With r²SCAN+rVV10, we obtain for a 6-layer stack of MoS2 in AbA CaC AbA CaC AbA BcB stacking (sites lettered from the bottom, anions in capitals) (remark: not checked against measurements) a ⟨φ⟩_5 − ⟨φ⟩_4 (layer averages of the electrostatic potential at the atoms, numbered from the lowest layer) of -55.6 mV, an interlayer electron transfer from layer 4 up to layer 5 of 1.78 ×10¹² cm⁻², a ⟨φ⟩_6 − ⟨φ⟩_5 (layer averages of the electrostatic potential at the atoms, numbered from the lowest layer) of -62.3 mV and an interlayer electron transfer from layer 5 up to layer 6 of 1.77 ×10¹² cm⁻².